{"compound": "bare TiN(100) substrate compared with an amorphous Si3N4 substrate exposing 4.3 NH2 and 4.3 NH sites per nm²", "system": "initial uptake of SiH2I2 after the inhibitor aniline (100 Pa; a full layer wherever it stays), 10 Pa precursor partial pressure", "method": "transition-state theory on optB88-vdW//r2SCAN+rVV10 (no better than guessing on published processes)", "remark": "r2SCAN+rVV10 missed its lab check on sticking probabilities; first steps on ideal surfaces, not a film's selectivity; one patch of a glass that a learned potential made; the limits are for a further step that takes 1 s or no time; the slab has a lower form; this approach missed its lab check on selectivity; uptake on TiN(100) is rough", "lower limit of log10 of the uptake rate on TiN(100) over that on Si3N4 at 250 °C": -20.0, "lower limit of log10 of the uptake rate on TiN(100) over that on Si3N4 at 400 °C": -18.0, "lower limit of log10 of the uptake rate on TiN(100) over that on Si3N4 at 550 °C": -16.7, "log10(r_TiN(100)/r_Si3N4) upper bound (250 °C)": -10.8, "log10(r_TiN(100)/r_Si3N4) upper bound (400 °C)": -7.9, "log10(r_TiN(100)/r_Si3N4) upper bound (550 °C)": -6.1}